[PET-MAD-S 1.6 (machine-learned potential)] orthorhombic Zn2Hg2S3Se (Pmm2, #25): Hill-averaged shear modulus GH = 21.10 GPa, polycrystalline Young's modulus (Hill) = 56.81 GPa, ω_max(Γ) of the simulation cell = 295.8 cm^-1, polycrystalline Poisson's ratio ν (Hill average) = 0.346, longitudinal wave velocity of the polycrystalline aggregate = 3.783 km/s, isotropic aggregate VS = 1.835 km/s
[MACE-MPA-0 (machine-learned potential)] In2GaPAs2 (P3m1): Hill-averaged shear modulus GH = 24.91 GPa, polycrystalline Young's modulus (Hill) = 65.39 GPa, elastic stiffness c11 = 97.67 GPa, elastic stiffness c12 = 39.98 GPa, elastic stiffness c13 = 34.28 GPa, elastic stiffness c33 = 111.2 GPa
[PET-MAD-S 1.6+D3(BJ) (machine-learned potential)] monoclinic BaSr7Zn4S12 (Pm, #6): Hill-averaged shear modulus GH = 31.89 GPa, polycrystalline Young's modulus (Hill) = 79.79 GPa, ω_max(Γ) of the simulation cell = 340.2 cm^-1, energy relative to the composition-weighted average of Sr2ZnS3 and Ba2ZnS3 in their Pnma forms = 0.676 meV/atom, polycrystalline Poisson's ratio ν (Hill average) = 0.251, longitudinal wave velocity of the polycrystalline aggregate = 4.837 km/s
[DFT-PBE] tetragonal SnSi5Ge6 (P-4m2, #115): Hill-averaged shear modulus GH = 49.90 GPa, polycrystalline Young's modulus (Hill) = 120.3 GPa, elastic stiffness c11 = 142.1 GPa, elastic stiffness c12 = 18.66 GPa